Calculated properties

Compound  Case  Functional  Remark  Result
Si(100)-(2×1):H (one H per dimer atom)  reaction Si-H* + ZrI4 → Si-ZrI3* + HI (ligand exchange on a hydrogen-ended surface), lateral cell size 1.18 nm²  r2SCAN+rVV10  -  zero-point correction to the activation barrier (from the adsorbed state) -0.10 eV; zero-point correction to the transition-state energy (relative to the separated reactants) -0.09 eV; zero-point correction to the adsorption energy before reaction 0.01 eV; zero-point correction to the reaction energy (from the separated reactants to the separated products) -0.08 eV
β-ZrF4(100) with one added ZrF4 unit  ligand transfer F* + Si(CH3)3(NMe2) → NMe2* + SiF(CH3)3, which hands NMe2 to the added Zr atom (originally bonded to 6 F), A = 1.54 nm² per surface cell  r2SCAN+rVV10  -  zero-point correction to the activation barrier (from the adsorbed state) -0.02 eV; zero-point correction to the transition-state energy (relative to the separated reactants) -0.01 eV; zero-point correction to the adsorption energy before reaction 0.02 eV; zero-point correction to the reaction energy (from the separated reactants to the separated products) 0.01 eV
amorphous SiO2 surface with an OH density of 4.1 nm⁻²  reaction O-H* + O-POCl2* → (O)2POCl* + HCl (later ligand exchange; following O-H* + POCl3 → O-POCl2* + HCl; the grafted P is bonded to one O of the surface), lateral cell area of 1.45 nm²  r2SCAN+rVV10  one patch of a glass that a learned potential made  zero-point correction to the activation barrier -0.06 eV; zero-point correction to the reaction energy (to the separated products) -0.13 eV
Si(001)-(2×1):H surface with SB steps of the rebonded type, bare only at the reaction site  reaction CH3* + H* → CH4(g) (recombinative desorption) at two neighbouring rebonded atoms at a step's foot (Si-CH3 and Ge-H), lateral cell area of 4.73 nm²  r2SCAN+rVV10  -  zero-point correction to the activation barrier -0.11 eV
amorphous Si3N4 with 4.3 NH2 and 4.3 NH per nm²  etch step (*N)SiF3 + HCl(g) → *NH + SiClF3(g) (HCl breaking the last Si-N back bond; once the site has reacted with 2 HF), at the Si that starts bonded to F at 1.57, F at 1.58, F at 1.59 and N at 1.68 Å, whose 1.68 Å bond breaks, 1.16 nm² cell  r2SCAN+rVV10  a proton is already shared or passed in the adsorbed state; one patch of a glass that a learned potential made; one site of one small amorphous model; the reference surface relaxed to a lower form; the surface is metastable, as it has a lower form  zero-point correction to the activation barrier (from the adsorbed state) -0.17 eV; zero-point correction to the adsorption energy before reaction 0.15 eV